GeSi5N8 (I-4), neutral N interstitial, 28-atom cell by HSE06 → maximum change in position of a host atom 0.813 Å
(1 0 0)-oriented tetragonal LaRuNAs surface (P4/nmm, #129), 4.0 Å film by HSE06 (remark: doubtful: it includes the strain energy of another functional's geometry) → surface energy γ 1.24 J/m2
(1 0 1)-oriented tetragonal Zr5Ga3 surface (I4/mcm, #140), 4.8 Å film by PET-OMAD-S (machine-learned potential) → surface energy γ 1.66 J/m2
CaIrO3-type MgSiO3, Pb_Si, 16.7% Pb by DD-RSH-CAM → computed largest eigenvalue gap in the neighborhood of the Fermi level 6.170 eV, computed energy gap between occupied and unoccupied states 6.170 eV [observed: undoped MgSiO3 (enstatite, Pbca): band gap 8.8 eV (300 K, normal-incidence specular reflectance)]
trigonal Cd5HgSe3Te3 (P3m1, #156), V_Se⁰ (site 2 of 3), 36-atom cell, from the pure elements by HSE06 → defect formation enthalpy ΔH_f 3.27 eV
YGaN2 (P3m1), (11-20) surface, 5.3 Å film by PET-OMAD-S (machine-learned potential) → surface energy γ 1.02 J/m2
(0 1 0)-oriented monoclinic IrTe5 surface (C2/m, #12), 8.1 Å film by LDA → average DOS within approximately ±0.2 eV of the Fermi level 0.635 states/eV per atom
CrMnRuAs (F-43m) by PET-OMat-S (machine-learned potential) → wavenumber of the lowest-lying optical phonon at the Brillouin zone centre (negative if imaginary) 189.1 cm⁻¹
(1 0 0)-oriented orthorhombic SrMg4Ga2 surface (Cmmm, #65), 11.3 Å film by r2SCAN → average DOS within approximately ±0.2 eV of the Fermi level 0.509 states/eV per atom
(1 1 0)-oriented triclinic LiCdBO3 surface (P-1, #2), 4.4 Å film by HSEsol → conduction band minimum below the vacuum level 2.43 eV
(1 0 0)-oriented monoclinic CaTl2I4 surface (C2/m, #12), 19.6 Å film by r2SCAN (remark: doubtful: the cells may differ in a second way, such as a distortion that only some of them made, so their differences needn't come from the stated change) → IP 6.09 eV
monoclinic Ba2OsHO6 (Cm, #8), Rb_Ba, 1 in 10 by HSE12s (remark: not the ground state) → computed energy gap between occupied and unoccupied states 1.369 eV, total spin moment m_s of the cell 4 μB, maximum atom-resolved spin moment 0.469 μB
tetragonal Li2HgSiSe4 (I-42m, #121), Hg_Si⁰, 32-atom cell by r2SCAN → average outward relaxation of the first-neighbor shell around the defect 0.309 Å, maximum change in position of a host atom 0.355 Å
(0 0 1)-oriented orthorhombic La2PdAs surface (Cmcm, #63), 8.7 Å film by HSE06 → computed bandgap energy 0.00 eV
tetragonal Hf5PtZn4 (P4/mmm, #123) by PBEsol → enthalpy of formation -0.36 eV/atom
Cd4Hg4S5Te3 (Pm), neutral S vacancy (site 4 of 5), 32-atom cell, from the pure elements by r2SCAN+D4 → defect formation enthalpy ΔH_f 1.38 eV
ferroelectric LiNbO3 (R3c) by SevenNet-0+D3(BJ) (machine-learned potential) → enthalpy of formation -2.55 eV/atom [observed: formation enthalpy -1365.2 kJ/mol (hexagonal, 298 K)]
tetragonal CaLa6Te8 (I4/mmm, #139), H_i⁰, 30-atom cell by PBEsol (remark: doubtful) → average DOS within approximately ±0.4 eV of the Fermi level 0.421 states/eV per atom
tetragonal Sr2Ir3PtGa4 (P-4m2, #115), Pt_i⁰, 30-atom cell by r2SCAN+D3(BJ) → average DOS within approximately ±0.4 eV of the Fermi level 0.347 states/eV per atom
monoclinic LaPtNi2 (C2/m, #12), V_La⁰ (20-fold site), 36-atom cell, from the pure elements by PBEsol (remark: doubtful: it relaxed to a cell whose proportions differ from the given one's by over 8%) → defect formation enthalpy ΔH_f 2.97 eV
(11-20)-oriented trigonal SrGeTeO6 surface (P312, #149), 7.6 Å film by MACE-MPA-0 (machine-learned potential) → surface energy γ 1.09 J/m2
monoclinic ZnPSeS2 (C2/m, #12) by PET-OMAD-S+D3(BJ) (machine-learned potential) → enthalpy of formation -0.44 eV/atom
orthorhombic LaScC (Pmmn, #59), Ba_La, 1 in 12 by AM05 (remark: doubtful: it includes the strain energy of another functional's geometry) → ΔE_sub 0.65 eV
triclinic Hg4SSe2Te (P1, #1), V_Hg⁰ (next to 1 S, 1 Se and 2 Te), 32-atom cell, from the pure elements by LDA (remark: doubtful: it includes the strain energy of another functional's geometry) → defect formation enthalpy ΔH_f 2.08 eV
cubic RuRhAlSi (F-43m, #216), Ru_Al⁰, 32-atom cell, from the pure elements by SCAN (remark: doubtful: it includes the strain energy of another functional's geometry) → defect formation enthalpy ΔH_f 3.79 eV
(1 0 0)-oriented orthorhombic La2AgCu surface (Pmn21, #31), 4.7 Å film by r2SCAN+SOC → computed bandgap energy 0.00 eV
monoclinic Hf3Zr2S9Te (Cm, #8), ultrathin sheet, 1 layer by TM → computed lowest direct bandgap 0.300 eV
(11-20)-oriented trigonal MgBe2P2 surface (P-3m1, #164), 9.1 Å film by HSE06 → computed lowest direct bandgap 1.832 eV
monoclinic Ba2Nb2O7 (C2/m, #12) by PBEsol → bulk elastic modulus 53 GPa
tetragonal YAgCu (I4mm, #107) by HSE06 (remark: doubtful: it includes the strain energy of another functional's geometry) → enthalpy of formation -0.25 eV/atom
tetragonal NbW6Mo (P4/mmm, #123), V_Mo⁰, 32-atom cell by r2SCAN → average outward relaxation of the first-neighbor shell around the defect -0.027 Å, maximum change in position of a host atom 0.027 Å
(1 0 0)-oriented tetragonal MgIrZn2 surface (I-4m2, #119), 7.5 Å film by PBEsol → surface energy γ 1.52 J/m2